Calculated properties

* R-3m KErTe2(0001) on P63/mmc WSe2(0001): r2SCAN+rVV10 with HSE06 band edges (remark: 4f levels left out) ΔEv (KErTe2 relative to WSe2) 1.27 eV, ΔEc (KErTe2 relative to WSe2) 1.50 eV